Simulation summary

crystal  symmetry  system  theory  remark  result
half-Heusler TaPtGa  -  +2% uniaxial strain along [110]  PET-OMAD-S (machine-learned potential)  -  energy relative to the unstrained cell 4.272 meV/atom; uniaxial stress, positive in tension 3.904 GPa
Al5N2P3  R3m  -1.6% uniaxial strain along [11-20]  r²SCAN  -  energy relative to the unstrained cell 2.017 meV/atom; uniaxial stress, positive in tension -2.542 GPa
CdZn3W4O16  P2  +1% biaxial strain in the (100) plane  PET-MAD-S 1.6 (machine-learned potential)  -  energy relative to the unstrained cell 1.328 meV/atom; mean in-plane stress, positive in tension 1.782 GPa
rhombohedral Al₄PAs₂Sb  R3m, no. 160  +3% uniaxial strain along [0001], other dimensions held  SOGGA  -  energy relative to the unstrained cell 8.619 meV/atom; uniaxial stress, positive in tension 3.902 GPa
rhombohedral In₃Ga₂P₂Sb₃  R3m, no. 160  -1% uniaxial strain along [0001]  r²SCAN  -  energy relative to the unstrained cell 0.883 meV/atom; uniaxial stress, positive in tension -0.980 GPa
rhombohedral MgHgS₂  R3̄m, no. 166  +1% biaxial strain in the (0001) plane, other dimensions held  GGA-PBEsol  -  energy relative to the unstrained cell 1.174 meV/atom; mean in-plane stress, positive in tension 0.772 GPa
MgZnO2  P-4m2  -1% biaxial strain in the (001) plane  GGA-PBEsol  -  energy relative to the unstrained cell 0.812 meV/atom; mean in-plane stress, positive in tension -1.000 GPa
monoclinic ScInAl₂N₄  C2/m, no. 12  +0.8% biaxial strain in the (100) plane  PET-OMat-S (machine-learned potential)  -  energy relative to the unstrained cell 1.917 meV/atom; mean in-plane stress, positive in tension 3.702 GPa
orthorhombic Mo₃WN₂  Pmm2, no. 25  +1% uniaxial strain along [001]  PET-OMat-S (machine-learned potential)  -  energy relative to the unstrained cell 1.253 meV/atom; uniaxial stress, positive in tension 3.317 GPa
MgMoN2  P63/mmc  +1% uniaxial strain along [0001]  r²SCAN  -  energy relative to the unstrained cell 1.541 meV/atom; uniaxial stress, positive in tension 5.283 GPa
B20 cobalt monosilicide  P2₁3, no. 198  +2.4% uniaxial strain along [110], other dimensions held  LDA  -  energy relative to the unstrained cell 7.521 meV/atom; uniaxial stress, positive in tension 9.407 GPa
tetragonal BaCu₂O₂  I4₁/amd, no. 141  +4.5% shear strain between [100] and [001]  PET-OMat-S (machine-learned potential)  -  energy relative to the unstrained cell 1.775 meV/atom; shear stress 0.794 GPa
CsSiS3  P-1  +1.5% uniaxial strain along [100], other dimensions held  r²SCAN  -  energy relative to the unstrained cell 1.834 meV/atom; uniaxial stress, positive in tension 1.365 GPa
rhombohedral ScGaN₂  R3̄m, no. 166  +2.4% uniaxial strain along [11-20], other dimensions held  optB86b-vdW  -  energy relative to the unstrained cell 7.162 meV/atom; uniaxial stress, positive in tension 9.162 GPa
rhombohedral cesium hexafluoroaurate (CsAuF₆)  R3̄m, no. 166  -0.5% biaxial strain in the (0001) plane  PET-MAD-S 1.6 (machine-learned potential)  -  energy relative to the unstrained cell 0.123 meV/atom; mean in-plane stress, positive in tension -0.209 GPa
rhombohedral InGeSbSe₄  R3m, no. 160  +2.25% shear strain between [11-20] and [0001]  r²SCAN+rVV10  -  energy relative to the unstrained cell 0.664 meV/atom; shear stress 0.370 GPa
geikielite (magnesium titanate)  R3̄, no. 148  -3.6% uniaxial strain along [1-100]  GGA-PBEsol  -  energy relative to the unstrained cell 10.87 meV/atom; uniaxial stress, positive in tension -9.486 GPa
monoclinic Sn₂GePb₅  Pm, no. 6  +3% biaxial strain in the (001) plane  HSE03  doubtful  energy relative to the unstrained cell 14.14 meV/atom
orthorhombic Y₂Fe₄Si₃Ge  Amm2, no. 38  +1.2% biaxial strain in the (001) plane  PET-OMat-S (machine-learned potential)  -  energy relative to the unstrained cell 2.843 meV/atom; mean in-plane stress, positive in tension 2.528 GPa
orthorhombic MgCu₂SiSe₄  Pmn2₁, no. 31  +4.5% shear strain between [010] and [100]  vdW-DF3-opt1  -  energy relative to the unstrained cell 2.939 meV/atom; shear stress 0.958 GPa
tetragonal Pt₅Au  P4/mmm, no. 123  +2.4% biaxial strain in the (001) plane  optB88-vdW  doubtful  energy relative to the unstrained cell 7.014 meV/atom
monoclinic In₃GaAs₃Sb  Pm, no. 6  +1.5% uniaxial strain along [001], other dimensions held  HSE  -  energy relative to the unstrained cell 2.044 meV/atom; uniaxial stress, positive in tension 1.506 GPa
Nb8Ni3Ru  C2/m  -1% biaxial strain in the (001) plane  PET-OMAD-S (machine-learned potential)  -  energy relative to the unstrained cell 1.918 meV/atom; mean in-plane stress, positive in tension -2.052 GPa
trigonal Ga₂AlN₃  P3m1, no. 156  +2% uniaxial strain along [0001]  vdW-DF3-opt1  -  energy relative to the unstrained cell 5.041 meV/atom; uniaxial stress, positive in tension 7.340 GPa
monoclinic InGeS₃  C2/m, no. 12  -2% biaxial strain in the (001) plane  rVV10  -  energy relative to the unstrained cell 3.285 meV/atom; mean in-plane stress, positive in tension -1.135 GPa
columbite titanium dioxide  -  -1.2% uniaxial strain along [010]  GGA-PBEsol  -  energy relative to the unstrained cell 0.987 meV/atom; uniaxial stress, positive in tension -2.606 GPa
Mg2Pb3S5  R-3m  -1% uniaxial strain along [1-100]  GGA-PBEsol  -  energy relative to the unstrained cell 0.490 meV/atom; uniaxial stress, positive in tension -0.702 GPa
tetragonal GaAl₂P₂Sb  I4̄m2, no. 119  -1.2% uniaxial strain along [001]  GGA-PBEsol  -  energy relative to the unstrained cell 0.806 meV/atom; uniaxial stress, positive in tension -0.873 GPa
silicon-III  -  -1% biaxial strain in the (111) plane  modified Tersoff (force field)  -  energy relative to the unstrained cell 1.135 meV/atom; mean in-plane stress, positive in tension -1.003 GPa
orthorhombic GeSiO₄  Cmmm, no. 65  +0.8% biaxial strain in the (010) plane  GGA-PBEsol  -  energy relative to the unstrained cell 2.534 meV/atom; mean in-plane stress, positive in tension 5.942 GPa
body-centered cubic niobium  -  -1% biaxial strain in the (001) plane  SevenNet-0 (machine-learned potential)  -  energy relative to the unstrained cell 1.600 meV/atom; mean in-plane stress, positive in tension -1.414 GPa
In2GaTe3  P-3m1  -1% biaxial strain in the (0001) plane  PET-MAD-S 1.6 (machine-learned potential)  -  energy relative to the unstrained cell 1.088 meV/atom; mean in-plane stress, positive in tension -0.631 GPa